DFT results

Calculations on the breaking of the Si-O bond in a cluster model of SiO2, Si(OH)2F-OSi(OH)3, on reaction with HF2⁻ in the aqueous phase (no further explicit waters, etchant at 1 mol/L, associative path) with r2SCAN-D4/SMD//B3LYP-D4 (remark: this method missed its lab check; with so few waters the separated reactants lie too high, so the etchant seems too reactive) yield a Gibbs energy of the reactant complex relative to the separated reactants (25 °C) of -24.7 kJ/mol, a Gibbs energy of the first transition state relative to the separated reactants (Si-F forms, 25 °C) of -1.6 kJ/mol, a Gibbs energy of the intermediate relative to the separated reactants (adduct, 25 °C) of -20.0 kJ/mol, a Gibbs energy of the second transition state relative to the separated reactants (Si-O breaks and H transfer, 25 °C) of 12.6 kJ/mol and a Gibbs energy of the product complex relative to the separated reactants (25 °C) of -40.6 kJ/mol.

With r2SCAN-D4/SMD//B3LYP-D4, we obtain for the rupture of the Nb–N linkage of NbO(OH)2-NHNbO(OH)2, a molecular model of the oxidised niobium nitride surface, by the F⁻ anion in aqueous medium (3 further explicit waters, etchant at 1 mol/L, a path on which the metal first binds the new group) (remark: this method missed its lab check; includes the metal's uptake of water; the metal may hold too few waters; forms with a further bridge, which can be much lower, were left out) a Gibbs energy of the reactant complex relative to the separated reactants (25 °C) of -81.5 kJ/mol, a Gibbs energy of the first transition state relative to the separated reactants (Nb-F forms, 25 °C) of -61.0 kJ/mol and a Gibbs energy of the second transition state relative to the separated reactants (Nb-N breaks, 25 °C) of -73.9 kJ/mol.

With ωB97M-V/SMD//B3LYP-D4, we obtain for the breaking of the W-O bond in a cluster model of WO3, WO2(OH)-OWO2OH, on reaction with OH⁻ in the aqueous phase (2 further explicit waters, etchant at 1 mol/L, hydrolysis) (remark: this method missed its lab check; includes the metal's uptake of water; the metal may hold too few waters; forms with a further bridge, which can be much lower, were left out) a Gibbs energy of the reactant complex relative to the separated reactants (25 °C) of -126.2 kJ/mol.

Calculations on water attack on the Si-H bond of the SiH(GeH3)2-H cluster (model for SiGe), aided by H3PO4, in aqueous solution (3 further explicit waters, etchant at 1 mol/L, direct path with no adduct) with PBE0-D3(BJ)/SMD//B3LYP-D4 (remark: this method missed its lab check) yield a Gibbs energy of the reactant complex relative to the separated reactants (25 °C) of 24.0 kJ/mol, a Gibbs energy of the transition state relative to the separated reactants (Si-O forms, Si-H breaks and 4 H transfers, 25 °C) of 127.2 kJ/mol and a Gibbs energy of the product complex relative to the separated reactants (25 °C) of -19.2 kJ/mol.

With ωB97M-V/C-PCM//B3LYP-D4, we obtain for cleavage of Al-O in Al(OH)2(H2O)-OAl(OH)2(H2O) by HOOC-COOH in water, Al(OH)2(H2O)-OAl(OH)2(H2O) being a cluster model of Al2O3 (3 further explicit waters, etchant at 1 mol/L, a path on which the metal first binds the new group) (remark: this method missed its lab check; includes the metal's uptake of water; the metal may hold too few waters; forms with a further bridge, which can be much lower, were left out) a Gibbs energy of the reactant complex relative to the separated reactants (25 °C) of -58.9 kJ/mol, a Gibbs energy of the first transition state relative to the separated reactants (Al-O forms, 25 °C) of -9.9 kJ/mol, a Gibbs energy of the first intermediate relative to the separated reactants (with the bond whole and a new group other than water on the metal, 25 °C) of -79.6 kJ/mol and a Gibbs energy of the second transition state relative to the separated reactants (Al-O forms, 25 °C) of -43.8 kJ/mol.

Calculations on ethylenediamine-promoted aqueous Si-C bond breaking by H2O in the Si(OSiH3)2(OH)-CH3 cluster model of low-k carbon-doped oxide (3 further explicit waters, etchant at 1 mol/L, associative path) with ωB97M-V/C-PCM//B3LYP-D4 (remark: this method missed its lab check) yield a Gibbs energy of the reactant complex relative to the separated reactants (25 °C) of 12.7 kJ/mol, a Gibbs energy of the first transition state relative to the separated reactants (Si-O forms and H transfer, 25 °C) of 57.7 kJ/mol, a Gibbs energy of the intermediate relative to the separated reactants (adduct, 25 °C) of 42.4 kJ/mol, a Gibbs energy of the second transition state relative to the separated reactants (Si-C breaks and H transfer, 25 °C) of 152.6 kJ/mol and a Gibbs energy of the product complex relative to the separated reactants (25 °C) of -84.5 kJ/mol.

Calculations on the Si–O bond-breaking reaction of the HF2⁻ anion with the silylated oxide or low-κ film model cluster Si(OH)3-OSi(CH3)3 in water (3 further explicit waters, etchant at 1 mol/L, associative path) with LC-ωPBE-D3(BJ)/SMD//B3LYP-D4 (remark: this method missed its lab check) yield a Gibbs energy of the reactant complex relative to the separated reactants (25 °C) of 13.5 kJ/mol, a Gibbs energy of the first transition state relative to the separated reactants (Si-F forms and H transfer, 25 °C) of 89.4 kJ/mol, a Gibbs energy of the intermediate relative to the separated reactants (adduct, 25 °C) of 49.6 kJ/mol and a Gibbs energy of the product complex relative to the separated reactants (25 °C) of 18.2 kJ/mol.

Calculations on the aqueous cleavage of the Si-C bond of SiF3-C≡CH (a cluster model of a low-k film, as made or after a plasma) by OH⁻ (3 further explicit waters, etchant at 1 mol/L, associative path) with PBE0-D3(BJ)/SMD//B3LYP-D4 (remark: this method missed its lab check) yield a Gibbs energy of the reactant complex relative to the separated reactants (25 °C) of 28.9 kJ/mol, a Gibbs energy of the first intermediate relative to the separated reactants (adduct, 25 °C) of -81.2 kJ/mol, a Gibbs energy of the second transition state relative to the separated reactants (Si-C breaks, 25 °C) of 2.9 kJ/mol, a Gibbs energy of the second intermediate relative to the separated reactants (with the bond broken and a new group on the center, 25 °C) of -15.0 kJ/mol and a Gibbs energy of the product complex relative to the separated reactants (25 °C) of -128.8 kJ/mol.

With ωB97M-V/SMD//B3LYP-D4, we obtain for F⁻ attack on a GeH2(SiH3)-SiH3 cluster representing SiGe with Ge–Si bond rupture in aqueous medium (4 further explicit waters, etchant at 1 mol/L, direct path with no adduct) (remark: this method missed its lab check) a Gibbs energy of the reactant complex relative to the separated reactants (25 °C) of 21.3 kJ/mol, a Gibbs energy of the first transition state relative to the separated reactants (Ge-F forms, Ge-O forms and Ge-Si breaks, 25 °C) of 165.0 kJ/mol, a Gibbs energy of the intermediate relative to the separated reactants (with the bond broken and a new group on the center, 25 °C) of 159.1 kJ/mol, a Gibbs energy of the second transition state relative to the separated reactants (Ge-F breaks and H transfer, 25 °C) of 166.7 kJ/mol and a Gibbs energy of the product complex relative to the separated reactants (25 °C) of 34.1 kJ/mol.

Calculations on the aqueous reaction of H3PO4 with Si(OH)3–NHSiH3 (a molecular model of silicon nitride) to cleave the Si–N linkage (1 further explicit water, etchant at 1 mol/L, associative path) with ωB97M-V/SMD//B3LYP-D4 (remark: this method missed its lab check) yield a Gibbs energy of the reactant complex relative to the separated reactants (25 °C) of 18.4 kJ/mol, a Gibbs energy of the first transition state relative to the separated reactants (Si-O forms, 25 °C) of 34.2 kJ/mol, a Gibbs energy of the intermediate relative to the separated reactants (adduct, 25 °C) of -7.4 kJ/mol, a Gibbs energy of the second transition state relative to the separated reactants (Si-N breaks, 25 °C) of 12.1 kJ/mol and a Gibbs energy of the product complex relative to the separated reactants (25 °C) of -36.6 kJ/mol.

With r2SCAN-D4/SMD//B3LYP-D4, we obtain for silicon nitride Si-N scission by OH⁻ with N(CH3)4⁺ (aqueous, cluster model Si(NH2)(OH)2-N(SiH3)2) (3 further explicit waters, etchant at 1 mol/L, its parts already together, associative path) (remark: this method missed its lab check) a Gibbs energy of the reactant complex relative to the separated reactants (25 °C) of -19.9 kJ/mol, a Gibbs energy of the first transition state relative to the separated reactants (Si-O forms, 25 °C) of 41.4 kJ/mol, a Gibbs energy of the first intermediate relative to the separated reactants (adduct, 25 °C) of 13.8 kJ/mol, a Gibbs energy of the second transition state relative to the separated reactants (H transfer, 25 °C) of 28.2 kJ/mol, a Gibbs energy of the second intermediate relative to the separated reactants (adduct, 25 °C) of -2.0 kJ/mol and a Gibbs energy of the third intermediate relative to the separated reactants (adduct, 25 °C) of -10.1 kJ/mol.

With LC-ωPBE-D3(BJ)/SMD//B3LYP-D4, we obtain for the H3O⁺-assisted cleavage of the Si–N bond of Si(NH2)(OH)2-N(SiH3)2 (a Si3N4 model cluster) by HF in water (3 further explicit waters, etchant at 1 mol/L, its parts already together, associative path) (remark: this method missed its lab check) a Gibbs energy of the reactant complex relative to the separated reactants (25 °C) of -19.0 kJ/mol.

With PBE0-D3(BJ)/SMD//B3LYP-D4, we obtain for hydrolytic cleavage of the germanium–silicon bond of the SiGe model compound Ge(OH)3-SiH3 by H3O⁺ in aqueous acid (3 further explicit waters, etchant at 1 mol/L, dissociative path) (remark: this method missed its lab check; probably too high, as the hydronium must stay beside the bond) a Gibbs energy of the reactant complex relative to the separated reactants (25 °C) of 11.8 kJ/mol, a Gibbs energy of the first transition state relative to the separated reactants (Ge-Si breaks and H transfer, 25 °C) of 220.7 kJ/mol, a Gibbs energy of the intermediate relative to the separated reactants (with the bond broken and nothing in its place, 25 °C) of 165.7 kJ/mol and a Gibbs energy of the product complex relative to the separated reactants (25 °C) of 30.3 kJ/mol.

With ωB97M-V/C-PCM//B3LYP-D4, we obtain for the aqueous cleavage of the Ge-Ge bond of Ge(OH)2F-GeH3 (a cluster model of germanium) by F⁻ (3 further explicit waters, etchant at 1 mol/L, associative path) (remark: this method missed its lab check) a Gibbs energy of the reactant complex relative to the separated reactants (25 °C) of 8.4 kJ/mol, a Gibbs energy of the first transition state relative to the separated reactants (Ge-O forms and H transfer, 25 °C) of 96.6 kJ/mol, a Gibbs energy of the first intermediate relative to the separated reactants (adduct, 25 °C) of 22.2 kJ/mol, a Gibbs energy of the second transition state relative to the separated reactants (Ge-F forms, 25 °C) of 92.4 kJ/mol, a Gibbs energy of the second intermediate relative to the separated reactants (adduct, 25 °C) of 40.8 kJ/mol and a Gibbs energy of the third transition state relative to the separated reactants (Ge-Ge breaks, 25 °C) of 116.7 kJ/mol.